First-principles data

- AuSbTe in C2/c, (110) surface, 4.2 Å film: HSE12 calculated smallest direct gap 1.286 eV
- Rb2PdSe2(100) surface in Immm, orthorhombic, 7.6 Å film: PBEsol calculated smallest direct gap 0.346 eV
- Rb2TeBr4I2 in I4/m, tetragonal: GW (G₀W₀@PBEsol) calculated smallest direct gap 3.490 eV
- InGa4AsSb4 in Cm, (010) surface, 4.3 Å film: HSE06 calculated smallest direct gap 1.918 eV
- LiRhSe2 in P-3m1, (10-10) surface, 6.5 Å film: MS2 calculated smallest direct gap 0.582 eV
- Ca2BiF(001) surface in P2_1/c, monoclinic, 10.3 Å film: r²SCAN calculated smallest direct gap 1.938 eV
- WSTe in R3m, rhombohedral, 2D slab, 4 layers: r²SCAN+D3(BJ) calculated smallest direct gap 1.498 eV
- RbMnO4 (rubidium permanganate) in Pnma, orthorhombic: HSE06 calculated smallest direct gap 3.628 eV